DFT results

step in which adsorbed CH3CH and adsorbed O react to give adsorbed CH2CH and adsorbed OH on Rh(111) / rev-vdW-DF2 / dTS(C-H), breaking bond: 1.44 Å / dTS(H-O), forming bond: 1.41 Å / magnitude of the imaginary vibrational wavenumber at the saddle point, slab kept rigid: 1472 cm⁻¹ / q_Bader(ads) at the TS: -0.76 e / zero-point energy contribution to the forward activation barrier: -0.13 eV
the reaction Ru(Me-amd)* → Ru(CH3NC(CH3)NCH2)* + H* on Ru/Si-terminated CsCl-type RuSi(110), Me-amd: N,N'-dimethylacetamidinate / rev-vdW-DF2 / dTS(C-H), breaking bond: 1.83 Å / magnitude of the imaginary vibrational wavenumber at the saddle point, slab kept rigid: 552 cm⁻¹ / q_Bader(ads) at the TS: -0.41 e / zero-point energy contribution to the forward activation barrier: -0.15 eV
loss of one H atom from adsorbed CH2CHCHCHO to the Ru(0001) surface, leaving CH2CHCHCO* and H* / rev-vdW-DF2 / dTS(C-H), breaking bond: 1.52 Å / magnitude of the imaginary vibrational wavenumber at the saddle point, slab kept rigid: 714 cm⁻¹ / q_Bader(ads) at the TS: -0.74 e / zero-point energy contribution to the forward activation barrier: -0.12 eV
loss of one H atom from adsorbed CH2CH to the Mo(110) surface, leaving CH2C* and H* / rev-vdW-DF2 / dTS(C-H), breaking bond: 1.75 Å / magnitude of the imaginary vibrational wavenumber at the saddle point, slab kept rigid: 861 cm⁻¹ / q_Bader(ads) at the TS: -1.12 e / zero-point energy contribution to the forward activation barrier: -0.13 eV
reaction Ir(acac)(CO)2* → Ir(CH3C(O)CC(CH3)O)(CO)2* + H* on Ir(111) precovered with 6.2 CH3 per nm², 1.61 nm² cell, acac: acetylacetonate / rev-vdW-DF2 (remark: the barrier may be too high, as the path starts above the reactants' lowest state) / dTS(C-H), breaking bond: 1.50 Å / magnitude of the imaginary vibrational wavenumber at the saddle point, slab kept rigid: 677 cm⁻¹ / q_Bader(ads) at the TS: -0.35 e / zero-point energy contribution to the forward activation barrier: -0.19 eV
the reaction CH2CCH* → CHCCH* + H* on Si-terminated IrSi(011) (axes b < a < c) / rev-vdW-DF2 / dTS(C-H), breaking bond: 1.72 Å / magnitude of the imaginary vibrational wavenumber at the saddle point, slab kept rigid: 754 cm⁻¹ / q_Bader(ads) at the TS: -1.49 e / zero-point energy contribution to the forward activation barrier: -0.16 eV
reaction Ti(C6H6)2* → Ti(cyclo[CCHCHCHCHCH])(C6H6)* + H* on Al-terminated Al3Ti(110) / rev-vdW-DF2 (remark: the barrier may be too low, as DFT didn't follow the whole path) / dTS(C-H), breaking bond: 1.49 Å / magnitude of the imaginary vibrational wavenumber at the saddle point, slab kept rigid: 854 cm⁻¹ / q_Bader(ads) at the TS: -0.48 e / zero-point energy contribution to the forward activation barrier: -0.16 eV
H atom transfer from adsorbed CH3CCH2 to the Al-terminated RuAl(100) surface, leaving CH2CCH2* / rev-vdW-DF2 / dTS(C-H), breaking bond: 1.65 Å / magnitude of the imaginary vibrational wavenumber at the saddle point, slab kept rigid: 985 cm⁻¹ / q_Bader(ads) at the TS: -1.81 e / zero-point energy contribution to the forward activation barrier: -0.19 eV
step in which adsorbed CH3CNCH3 and adsorbed O react to give adsorbed CH3NCCH2 and adsorbed OH on Cu(111) / rev-vdW-DF2 / dTS(C-H), breaking bond: 1.45 Å / dTS(H-O), forming bond: 1.22 Å / magnitude of the imaginary vibrational wavenumber at the saddle point, slab kept rigid: 1364 cm⁻¹ / q_Bader(ads) at the TS: -1.28 e / zero-point energy contribution to the forward activation barrier: -0.14 eV
loss of one H atom from adsorbed HCN to the Ni(111) surface, leaving CN* and H* / rev-vdW-DF2 / dTS(C-H), breaking bond: 1.66 Å / magnitude of the imaginary vibrational wavenumber at the saddle point, slab kept rigid: 838 cm⁻¹ / q_Bader(ads) at the TS: -0.75 e / zero-point energy contribution to the forward activation barrier: -0.16 eV
CH3C(C)NC(a) → CH2C(C)NC(a) + H(a) on CoSi(100)-Co/Si / rev-vdW-DF2 / dTS(C-H), breaking bond: 1.56 Å / magnitude of the imaginary vibrational wavenumber at the saddle point, slab kept rigid: 768 cm⁻¹ / q_Bader(ads) at the TS: -1.92 e / zero-point energy contribution to the forward activation barrier: -0.14 eV
C–H scission step C5H5(a) → cyclo[CCHCHCHCH](a) + H(a) on the NiAl(110) slab with Al/Ni termination / rev-vdW-DF2 (remark: the barrier may be too low, as DFT didn't follow the whole path) / dTS(C-H), breaking bond: 1.81 Å / magnitude of the imaginary vibrational wavenumber at the saddle point, slab kept rigid: 694 cm⁻¹ / q_Bader(ads) at the TS: -1.17 e / zero-point energy contribution to the forward activation barrier: -0.17 eV